Computed values

Compound  Case  Method  Remark  Hirshfeld magnetic moment of Cu [μB]  N↑ − N↓ [μB]
single Cu adatom on suspended graphene containing a H-passivated divacancy, one H on each of its 4 edge atoms  at the saddle point for penetration through the sheet  r2SCAN+rVV10  the spin state depends on the k-mesh  0.07  0.02
one Cu atom on free-standing pristine monolayer 1H-MoS2, at 2% biaxial tension  where it lands  r2SCAN+rVV10  the spin state depends on the k-mesh  0.03  1
isolated Cu atom on defective free-standing ML 1T-HfSe<sub>2</sub> (one V_Se, upper Se sublayer)  landing site for approach from below  r2SCAN+rVV10  the spin state depends on the k-mesh  0.00  1
Cu adatom on free-standing 1H-MoSe<sub>2</sub> monolayer with a Mo monovacancy  at the saddle point for penetration through the sheet  r2SCAN+rVV10  the spin state depends on the k-mesh  0.36  3